{"formula": "single W adatom on one layer of pseudomorphic Rh on Cu(111)", "xc": "RPBE", "remark": "the same calculation in r2SCAN+rVV10 missed its lab check on metal adatoms; the added element's arrangement is assumed", "Ead, free-atom reference (negative for exothermic adsorption) [eV]": -5.638}
{"formula": "SiH2Cl2 adsorbate on Ni/Si-terminated NiSi(111) with a preadsorbed iPr-amd density of 1.3 nm⁻²", "case": "1.54 nm² cell, iPr-amd: N,N'-diisopropylacetamidinate", "xc": "rev-vdW-DF2", "remark": "this method missed its lab check on clean surfaces; the clean surface's cell may differ in width", "change in adsorption energy relative to the clean surface (positive = weaker binding) [eV]": -0.13}
{"formula": "CoAl", "sg": "Pm-3m", "case": "cleavage on the (110) plane, cut between atomic planes 1.99 Å apart, with Co and Al outermost on both sides", "xc": "PBEsol on rescaled r2SCAN geometries", "remark": "not checked against measurements", "ideal work of separation to form two surfaces relaxed with (1×1) periodicity [J/m2]": 4.80}
{"formula": "a single Ge adatom on Al(100)", "xc": "DFT (PBEsol)", "remark": "not checked against measurements", "Ead, free-atom reference (negative for exothermic adsorption) [eV]": -4.488}